Calculated properties

Formula	System	Theory	Remark	Result
amorphous mixed oxide of indium, gallium and zinc in the atomic proportions 1:1:4	In atom (bonded to 5 O; 3.78 Å from the defect) at an O vacancy (charge +2; the missing O was bonded to 1 In and 3 Zn; nearest metals In at 1.6 Å, Zn at 2.5 Å, Zn at 2.5 Å, Zn at 2.7 Å and Ga at 3.0 Å)	HSE06 on r2SCAN geometries	such values missed their lab check, which had only other elements; a learned potential made the glass	C_Q(¹¹⁵In) 173 MHz
Ge(100)-(2×1), with one OH and one H on each dimer, and every OH on the same side of the row	band of the rock of CH3 bonded to N (the 2nd highest in wavenumber of 3 such; 3 modes per cell) at the reacting site after the step O-H* + Hf(NMe2)4 → O-Hf(NMe2)3* + HNMe2, 1.3 nm² cell	r2SCAN+rVV10	the product may have lower forms	minimum harmonic wavenumber among the band's modes 1151 cm⁻¹; harmonic wave number of the uppermost mode in the band 1162 cm⁻¹
AlH(CH3)Br adsorbed on Al/Sc-terminated Al3Sc(111)	-	detailed balance with unit sticking on r2SCAN+rVV10//rev-vdW-DF2	the same calculation in rev-vdW-DF2 missed its lab check on binding energies; some starts fell apart, so it may be short-lived	log10 of the thermal desorption rate constant k_des in s⁻¹ at 200 °C -3.0; log10 of the thermal desorption rate constant k_des in s⁻¹ at 300 °C 0.5; log10 of the thermal desorption rate constant k_des in s⁻¹ at 400 °C 2.9
amorphous SiO2 network averaging 1/6 OH group per Si atom (model stoichiometry Si36O75H6)	reaction Si-O + H2 → Si-H + H-O of one molecule with one Si-O bond, on average for 3 bonds taken as representative	rev-vdW-DF2 on r2SCAN+rVV10 geometries	barely checked against measurements; the glass is a bond-switching model; probably about 0.2 eV too low, to judge by coupled cluster on molecules	ETS (vs. free gas + empty glass) 2.45 eV; reaction barrier measured from the molecule's most stable state beside the bond 2.22 eV